Computed values

Formula	System	Functional	Remark	Result
Al2SiO5 glass	one Ne atom, at one cell's bottleneck, in a ring of 4 Al, 2 Si and 6 O atoms, centred 1.43 Å from the nearest atom of the undisturbed glass, closest contact Ne to O 2.23 Å	transition-state theory on r2SCAN+rVV10	not checked against measurements; a learned potential made the glass; uncertain by an order of magnitude or more; a real film may be far more permeable	cell-specific log10 permeability (mol/(m s Pa), dilute gas, T = 25 °C) -45.9; cell-specific log10 permeability (mol/(m s Pa), dilute gas, T = 200 °C) -34.1; cell-specific log10 permeability (mol/(m s Pa), dilute gas, T = 400 °C) -28.1; cell-specific log10 permeability (mol/(m s Pa), dilute gas, T = 900 °C) -22.0
Si44O66 model of amorphous SiOₓ with x = 1.5	one HF molecule	transition-state theory on PBE0-D3(BJ) on r2SCAN+rVV10 geometries	not checked against measurements; the glass is a bond-switching model; uncertain by an order of magnitude or more; a real film may be far more permeable; in some cells a lower path may be missing	log10 P (P in mol m⁻¹ s⁻¹ Pa⁻¹, dilute gas, 200 °C, median of 5 cells) -18.0; log10 P (P in mol m⁻¹ s⁻¹ Pa⁻¹, dilute gas, 400 °C, median of 5 cells) -17.1; log10 P (P in mol m⁻¹ s⁻¹ Pa⁻¹, dilute gas, 900 °C, median of 5 cells) -16.2
GeO2 glass	one HF molecule, at one cell's bottleneck, in a ring of 9 Ge and 9 O atoms, centred 2.43 Å from the nearest atom of the undisturbed glass, closest contact H to O 1.75 Å	transition-state theory on r2SCAN+rVV10	not checked against measurements; a learned potential made the glass; uncertain by an order of magnitude or more; a real film may be far more permeable	cell-specific log10 permeability (mol/(m s Pa), dilute gas, T = 200 °C) -13.4; cell-specific log10 permeability (mol/(m s Pa), dilute gas, T = 400 °C) -13.8
InGaZnO4 glass	one Ne atom	transition-state theory on r2SCAN on r2SCAN+rVV10 geometries	not checked against measurements; a learned potential made the glass; uncertain by an order of magnitude or more; a real film may be far more permeable; in some cells a lower path may be missing, or the top is approximate, as no saddle converged	log10 P (P in mol m⁻¹ s⁻¹ Pa⁻¹, dilute gas, 25 °C, median of 5 cells) -57.5; log10 P (P in mol m⁻¹ s⁻¹ Pa⁻¹, dilute gas, 200 °C, median of 5 cells) -41.4; log10 P (P in mol m⁻¹ s⁻¹ Pa⁻¹, dilute gas, 400 °C, median of 5 cells) -33.3
Ga2O3 glass	one Ne atom	transition-state theory on rev-vdW-DF2 on r2SCAN+rVV10 geometries	not checked against measurements; a learned potential made the glass; uncertain by an order of magnitude or more; a real film may be far more permeable; in some cells the barrier is only a lower bound for its path, or one of the path's saddles is unconfirmed, so the barrier may be too low, or a lower path may be missing	log10 P (P in mol m⁻¹ s⁻¹ Pa⁻¹, dilute gas, 25 °C, median of 5 cells) -56.8; log10 P (P in mol m⁻¹ s⁻¹ Pa⁻¹, dilute gas, 200 °C, median of 5 cells) -41.0; log10 P (P in mol m⁻¹ s⁻¹ Pa⁻¹, dilute gas, 400 °C, median of 5 cells) -33.0
La2Si2O7 glass	one H2 molecule	transition-state theory on r2SCAN on r2SCAN+rVV10 geometries	not checked against measurements; a learned potential made the glass; uncertain by an order of magnitude or more; a real film may be far more permeable; in some cells a lower path may be missing, or the barrier is only a lower bound for its path, or a structure isn't fully relaxed, or the top is approximate, as no saddle converged	log10 P (P in mol m⁻¹ s⁻¹ Pa⁻¹, dilute gas, 25 °C, median of 5 cells) -33.4; log10 P (P in mol m⁻¹ s⁻¹ Pa⁻¹, dilute gas, 200 °C, median of 5 cells) -25.9; log10 P (P in mol m⁻¹ s⁻¹ Pa⁻¹, dilute gas, 400 °C, median of 5 cells) -22.1; log10 P (P in mol m⁻¹ s⁻¹ Pa⁻¹, dilute gas, 900 °C, median of 5 cells) -18.2
TiSi2O6 glass	one NH3 molecule	transition-state theory on r2SCAN+rVV10	not checked against measurements; a learned potential made the glass; uncertain by an order of magnitude or more; a real film may be far more permeable; in some cells one of the path's saddles is unconfirmed, so the barrier may be too low, or a lower path may be missing, or counted from a lower form of the glass	log10 P (P in mol m⁻¹ s⁻¹ Pa⁻¹, dilute gas, 200 °C, median of 5 cells) -20.4; log10 P (P in mol m⁻¹ s⁻¹ Pa⁻¹, dilute gas, 400 °C, median of 5 cells) -19.1; log10 P (P in mol m⁻¹ s⁻¹ Pa⁻¹, dilute gas, 900 °C, median of 5 cells) -17.5
GeSe2 glass	one CO2 molecule, at the bottleneck of one simulation cell, centered 2.42 Å from the nearest atom of the unperturbed glass, shortest guest–host contact O···Se 2.83 Å	transition-state theory on r2SCAN+rVV10	not checked against measurements; a learned potential made the glass; may hold only below about 10^5 Pa; uncertain by an order of magnitude or more; a real film may be far more permeable	cell-specific log10 permeability (mol/(m s Pa), dilute gas, T = 25 °C) -28.1